Simulation summary

According to RPBE on rescaled r2SCAN geometries, a free-standing 2.95 nm thick (110) film of RuAl (space group Pm-3m) (14 atomic layers, with 7.9 N atoms/nm² adsorbed in an ordered layer on the top face, 300 K, current along [001]) (remark: not checked against measurements; functionals differ widely on its moments) has a width-normalised Sharvin conductance GSh/W of 40.9 G₀/nm, a ballistic Landauer conductance per cross-sectional area G/A of 1.06 ×10¹⁵ S/m², a specific ballistic conductance (G/A) divided by its bulk value of 0.855, a σ/σ_bulk in the constant relaxation time approximation with τ = τ_bulk of 0.632 and a ballistic conductance relative to the clean film along the same crystal direction of 0.906.

According to PBEsol on rescaled r2SCAN geometries, a self-supporting film (orientation (111), thickness 1.1 nm) of Rh (space group Fm-3m) (5 atomic layers, with 8 Cl atoms/nm² adsorbed in an ordered layer on the top face, 300 K, current along [10-1]) (remark: not checked against measurements; the adsorbed atoms are so close that they probably repel and overlap) has a ballistic conductance per unit width for a Fermi level shift of -0.2 eV of 23.1 G₀/nm, a ballistic conductance per unit width for a Fermi level shift of -0.1 eV of 22.0 G₀/nm, a ballistic conductance per unit width for a Fermi level shift of +0.1 eV of 21.1 G₀/nm and a ballistic conductance per unit width for a Fermi level shift of +0.2 eV of 21.2 G₀/nm.

At the RPBE on rescaled r2SCAN geometries level, a self-supporting film (orientation (100), thickness 0.77 nm) of Ir (space group Fm-3m) (4 atomic layers, with 6.7 N atoms/nm² adsorbed in an ordered layer on the top face, 300 K, current along [011]) (remark: not checked against measurements) shows a width-normalised Sharvin conductance GSh/W of 11.4 G₀/nm, a ballistic Landauer conductance per cross-sectional area G/A of 1.13 ×10¹⁵ S/m², a specific ballistic conductance (G/A) divided by its bulk value of 0.569, a σ/σ_bulk in the constant relaxation time approximation with τ = τ_bulk of 0.396 and a ballistic conductance relative to the clean film along the same crystal direction of 0.519.

According to r²SCAN, a self-supporting film (orientation (0001), thickness 2.38 nm) of Os (space group P63/mmc) (11 atomic layers, 300 K, current along [1-100]) (remark: not checked against measurements) has a width-normalised Sharvin conductance GSh/W of 38.0 G₀/nm, a ballistic Landauer conductance per cross-sectional area G/A of 1.24 ×10¹⁵ S/m², a specific ballistic conductance (G/A) divided by its bulk value of 1.10 and a σ/σ_bulk in the constant relaxation time approximation with τ = τ_bulk of 0.987.

According to PBEsol on rescaled r2SCAN geometries, a free-standing 3.04 nm thick (110) film of Ta (space group Im-3m) (13 atomic layers, 300 K, current along [001]) (remark: not checked against measurements; a lower magnetic state may have been missed) has a ballistic conductance per unit width for a Fermi level shift of -0.2 eV of 73.5 G₀/nm, a ballistic conductance per unit width for a Fermi level shift of -0.1 eV of 70.8 G₀/nm, a ballistic conductance per unit width for a Fermi level shift of +0.1 eV of 63.3 G₀/nm and a ballistic conductance per unit width for a Fermi level shift of +0.2 eV of 60.3 G₀/nm.

According to PBEsol + non-self-consistent spin-orbit coupling on rescaled r2SCAN geometries, a self-supporting film (orientation (110), thickness 0.45 nm) of MoSi2 (space group I4/mmm) (2 atomic layers, 300 K, current along [1-10]) (remark: not checked against measurements) has a width-normalised Sharvin conductance GSh/W of 3.93 G₀/nm, a ballistic Landauer conductance per cross-sectional area G/A of 0.674 ×10¹⁵ S/m², a specific ballistic conductance (G/A) divided by its bulk value of 5.57 and a σ/σ_bulk in the constant relaxation time approximation with τ = τ_bulk of 4.10.

According to RPBE on rescaled r2SCAN geometries, a self-supporting film (orientation (0001), thickness 0.64 nm) of Ru (space group P63/mmc) (3 atomic layers, with 7.9 H atoms/nm² adsorbed in an ordered layer on the top face, 300 K, current along [11-20]) (remark: not checked against measurements) has a ballistic conductance per unit width for a Fermi level shift of -0.2 eV of 10.7 G₀/nm, a ballistic conductance per unit width for a Fermi level shift of -0.1 eV of 11.1 G₀/nm, a ballistic conductance per unit width for a Fermi level shift of +0.1 eV of 12.0 G₀/nm and a ballistic conductance per unit width for a Fermi level shift of +0.2 eV of 12.7 G₀/nm.

At the RPBE on rescaled r2SCAN geometries level, a self-supporting film (orientation (100), thickness 1.07 nm) of Cu (space group Fm-3m) (6 atomic layers, with 7.8 H atoms/nm² adsorbed in an ordered layer on the top face, 300 K, current along [011]) (remark: not checked against measurements) shows a ballistic conductance per unit width for a Fermi level shift of -0.2 eV of 8.86 G₀/nm, a ballistic conductance per unit width for a Fermi level shift of -0.1 eV of 9.23 G₀/nm, a ballistic conductance per unit width for a Fermi level shift of +0.1 eV of 10.6 G₀/nm and a ballistic conductance per unit width for a Fermi level shift of +0.2 eV of 11.3 G₀/nm.

According to PBEsol on rescaled r2SCAN geometries, a free-standing 0.48 nm thick (0001) film of MoP (space group P-6m2) (3 atomic layers, both faces Mo-terminated, 300 K, current along [1-100]) (remark: not checked against measurements) has a ballistic conductance per unit width for a Fermi level shift of -0.2 eV of 8.65 G₀/nm, a ballistic conductance per unit width for a Fermi level shift of -0.1 eV of 7.71 G₀/nm, a ballistic conductance per unit width for a Fermi level shift of +0.1 eV of 7.90 G₀/nm and a ballistic conductance per unit width for a Fermi level shift of +0.2 eV of 8.36 G₀/nm.

According to PBEsol on rescaled r2SCAN geometries, a free-standing 1.72 nm thick (100) film of TaAs (space group I41md) (10 atomic layers, 300 K, current along [001]) (remark: not checked against measurements) has a width-normalised Sharvin conductance GSh/W of 1.65 G₀/nm, a ballistic Landauer conductance per cross-sectional area G/A of 0.0746 ×10¹⁵ S/m², a specific ballistic conductance (G/A) divided by its bulk value of 3.91 and a σ/σ_bulk in the constant relaxation time approximation with τ = τ_bulk of 1.75.

According to r²SCAN, a self-supporting film (orientation (110), thickness 4 nm) of RhAl (space group Pm-3m) (19 atomic layers, 300 K, current along [1-10]) (remark: not checked against measurements) has a ballistic conductance per unit width for a Fermi level shift of -0.2 eV of 17.9 G₀/nm, a ballistic conductance per unit width for a Fermi level shift of -0.1 eV of 17.9 G₀/nm, a ballistic conductance per unit width for a Fermi level shift of +0.1 eV of 20.2 G₀/nm and a ballistic conductance per unit width for a Fermi level shift of +0.2 eV of 22.9 G₀/nm.

According to r²SCAN, a self-supporting film (orientation (100), thickness 0.44 nm) of CoSi (space group P213) (8 atomic layers, both faces Co/Si-terminated and cut 0.87 Å above the next Co/Si layer, 300 K, current along the less conductive in-plane <100> axis) (remark: not checked against measurements; the relaxation wasn't fully converged; magnetic here, unlike the bulk, perhaps spuriously; functionals differ widely on its moments) has a width-normalised Sharvin conductance GSh/W of 2.15 G₀/nm, a ballistic Landauer conductance per cross-sectional area G/A of 0.381 ×10¹⁵ S/m², a specific ballistic conductance (G/A) divided by its bulk value of 5.79, a σ/σ_bulk in the constant relaxation time approximation with τ = τ_bulk of 8.54 and a relative contribution of the majority spin channel to the total ballistic conductance of 42 %.

At the RPBE on rescaled r2SCAN geometries level, a self-supporting film (orientation (101), thickness 1.78 nm) of WSi2 (space group I4/mmm) (18 atomic layers, both faces Si-terminated and cut 0.99 Å above the next W layer, 300 K, current along [010]) (remark: not checked against measurements) shows a width-normalised Sharvin conductance GSh/W of 8.90 G₀/nm, a ballistic Landauer conductance per cross-sectional area G/A of 0.383 ×10¹⁵ S/m², a specific ballistic conductance (G/A) divided by its bulk value of 2.93 and a σ/σ_bulk in the constant relaxation time approximation with τ = τ_bulk of 1.61.

At the GGA-PBEsol level, a self-supporting film (orientation (100), thickness 1.84 nm) of CoAl (space group Pm-3m) (13 atomic layers, both faces Al-terminated, 300 K, current along [011]) (remark: not checked against measurements) shows a ballistic conductance per unit width for a Fermi level shift of -0.2 eV of 11.0 G₀/nm, a ballistic conductance per unit width for a Fermi level shift of -0.1 eV of 11.4 G₀/nm, a ballistic conductance per unit width for a Fermi level shift of +0.1 eV of 14.9 G₀/nm and a ballistic conductance per unit width for a Fermi level shift of +0.2 eV of 19.2 G₀/nm.

At the RPBE on rescaled r2SCAN geometries level, a self-supporting film (orientation (110), thickness 1.78 nm) of Mo (space group Im-3m) (8 atomic layers, with 7.1 F atoms/nm² adsorbed in an ordered layer on the top face, 300 K, current along [001]) (remark: not checked against measurements) shows a width-normalised Sharvin conductance GSh/W of 24.3 G₀/nm, a ballistic Landauer conductance per cross-sectional area G/A of 1.05 ×10¹⁵ S/m², a specific ballistic conductance (G/A) divided by its bulk value of 0.840, a σ/σ_bulk in the constant relaxation time approximation with τ = τ_bulk of 0.665 and a ballistic conductance relative to the clean film along the same crystal direction of 0.778.

At the RPBE on rescaled r2SCAN geometries level, a self-supporting film (orientation (111), thickness 1.89 nm) of Al3Sc (space group Pm-3m) (8 atomic layers, with 3.5 N atoms/nm² adsorbed in an ordered layer on the top face, 300 K, current along [10-1]) (remark: not checked against measurements) shows a ballistic conductance per unit width for a Fermi level shift of -0.2 eV of 10.0 G₀/nm, a ballistic conductance per unit width for a Fermi level shift of -0.1 eV of 9.04 G₀/nm, a ballistic conductance per unit width for a Fermi level shift of +0.1 eV of 7.60 G₀/nm and a ballistic conductance per unit width for a Fermi level shift of +0.2 eV of 7.97 G₀/nm.

According to PBEsol on rescaled r2SCAN geometries, a free-standing 0.84 nm thick (100) film of PtSi (space group Pnma) (12 atomic layers, both faces Si-terminated and cut 0.96 Å above the next Pt layer, 300 K, current along [010]) (remark: not checked against measurements) has a width-normalised Sharvin conductance GSh/W of 5.71 G₀/nm, a ballistic Landauer conductance per cross-sectional area G/A of 0.527 ×10¹⁵ S/m², a specific ballistic conductance (G/A) divided by its bulk value of 1.21 and a σ/σ_bulk in the constant relaxation time approximation with τ = τ_bulk of 1.24.

At the PBEsol on rescaled r2SCAN geometries level, a self-supporting film (orientation (010), thickness 0.31 nm) of RhSi (space group Pnma) (2 atomic layers, 300 K, current along [001]) (remark: not checked against measurements; very sensitive to the Fermi level) shows a ballistic conductance per unit width for a Fermi level shift of -0.2 eV of 3.87 G₀/nm, a ballistic conductance per unit width for a Fermi level shift of -0.1 eV of 3.62 G₀/nm, a ballistic conductance per unit width for a Fermi level shift of +0.1 eV of 2.05 G₀/nm and a ballistic conductance per unit width for a Fermi level shift of +0.2 eV of 2.56 G₀/nm.

According to r²SCAN, a self-supporting film (orientation (0001), thickness 1.28 nm) of WC (space group P-6m2) (9 atomic layers, both faces W-terminated, 300 K, current along [11-20]) (remark: not checked against measurements) has a width-normalised Sharvin conductance GSh/W of 6.51 G₀/nm, a ballistic Landauer conductance per cross-sectional area G/A of 0.394 ×10¹⁵ S/m², a specific ballistic conductance (G/A) divided by its bulk value of 1.49 and a σ/σ_bulk in the constant relaxation time approximation with τ = τ_bulk of 1.48.

At the RPBE on rescaled r2SCAN geometries level, a free-standing 0.69 nm thick (112) film of Al3Ti (space group I4/mmm) (D022 structure, 3 atomic layers, 300 K, current along [1-10]) (remark: not checked against measurements; functionals differ widely on its moments) shows a width-normalised Sharvin conductance GSh/W of 4.05 G₀/nm, a ballistic Landauer conductance per cross-sectional area G/A of 0.451 ×10¹⁵ S/m², a specific ballistic conductance (G/A) divided by its bulk value of 0.943, a σ/σ_bulk in the constant relaxation time approximation with τ = τ_bulk of 0.505 and a relative contribution of the majority spin channel to the total ballistic conductance of 38 %.

According to PBEsol + non-self-consistent spin-orbit coupling, a self-supporting film (orientation (111), thickness 2.94 nm) of Pt (space group Fm-3m) (13 atomic layers, 300 K, current along [10-1]) (remark: not checked against measurements) has a width-normalised Sharvin conductance GSh/W of 58.4 G₀/nm, a ballistic Landauer conductance per cross-sectional area G/A of 1.54 ×10¹⁵ S/m², a specific ballistic conductance (G/A) divided by its bulk value of 0.873 and a σ/σ_bulk in the constant relaxation time approximation with τ = τ_bulk of 0.739.

According to PBEsol on rescaled r2SCAN geometries, a self-supporting film (orientation (100), thickness 0.71 nm) of CoSi2 (space group Fm-3m) (5 atomic layers, both faces Si-terminated, with 7.1 F atoms/nm² adsorbed in an ordered layer on the top face, 300 K, current along [011]) (remark: not checked against measurements) has a ballistic conductance per unit width for a Fermi level shift of -0.2 eV of 7.59 G₀/nm, a ballistic conductance per unit width for a Fermi level shift of -0.1 eV of 6.84 G₀/nm, a ballistic conductance per unit width for a Fermi level shift of +0.1 eV of 7.26 G₀/nm and a ballistic conductance per unit width for a Fermi level shift of +0.2 eV of 7.29 G₀/nm.

According to PBEsol + non-self-consistent spin-orbit coupling on rescaled r2SCAN geometries, a self-supporting film (orientation (100), thickness 0.46 nm) of ZrN (space group Fm-3m) (2 atomic layers, 300 K, current along [011]) (remark: not checked against measurements) has a width-normalised Sharvin conductance GSh/W of 7.75 G₀/nm, a ballistic Landauer conductance per cross-sectional area G/A of 1.32 ×10¹⁵ S/m², a specific ballistic conductance (G/A) divided by its bulk value of 1.16 and a σ/σ_bulk in the constant relaxation time approximation with τ = τ_bulk of 0.922.

According to PBEsol on rescaled r2SCAN geometries, a self-supporting film (orientation (111), thickness 1.19 nm) of Ag (space group Fm-3m) (5 atomic layers, 300 K, current along [10-1]) (remark: not checked against measurements) has a width-normalised Sharvin conductance GSh/W of 14.0 G₀/nm, a ballistic Landauer conductance per cross-sectional area G/A of 0.927 ×10¹⁵ S/m², a specific ballistic conductance (G/A) divided by its bulk value of 1.00 and a σ/σ_bulk in the constant relaxation time approximation with τ = τ_bulk of 0.955.